Calculated properties

compound & system & functional & remark & difference in gas-referenced transition-state energy between the covered and clean surfaces (covered − clean) [eV] \\
\hline
loss of one H atom from adsorbed HCOOH to the Mo(321) surface, leaving COOH* and H*, at a CO precoverage of 9.0 per nm² & 1.11 nm² cell & optB88-vdW//rev-vdW-DF2 & the same calculation in rev-vdW-DF2 missed its lab check on clean surfaces' barriers; the layer has a lower arrangement that the search missed; the layer rearranges into a higher form than its reference, and a lower one may exist; the search may have missed a lower arrangement of the layer & 0.70 \\
reaction Rh(acac)(CO)$_2$* → Rh(CH$_3$C(O)CHC(CH$_2$)O)(CO)$_2$* + H* on Rh(211) precovered with 5.6 Al per nm² & 1.78 nm² cell, acac: acetylacetonate & optB88-vdW//rev-vdW-DF2 & the same calculation in rev-vdW-DF2 missed its lab check on clean surfaces' barriers; the clean surface's value is doubtful; it binds differently on the clean surface & -0.89 \\
reaction Ru(C2H5)Cp(CO)2* → Ru(C2H5)(CO)2* + (Cp)* on Ru(0001) precovered with 7.5 CO per nm² & 1.59 nm² cell & r²SCAN+rVV10//rev-vdW-DF2 & the same calculation in rev-vdW-DF2 missed its lab check on clean surfaces' barriers; DFT didn't follow the whole path; the clean surface's value is doubtful; it binds differently on the clean surface & 1.29 \\
elementary step CH$_3$OH(ad) → CH$_3$O(ad) + H(ad) on acac-modified Ir(111) (ligand density 3.1 nm⁻²) & 1.61 nm² cell, acac: acetylacetonate & optB88-vdW//rev-vdW-DF2 & the same calculation in rev-vdW-DF2 missed its lab check on clean surfaces' barriers; the layer has a lower arrangement that the search missed; the layer rearranges into a higher form than its reference, and a lower one may exist; the search may have missed a lower arrangement of the layer; it binds differently on the clean surface; the clean surface's cell may differ in width & 0.46 \\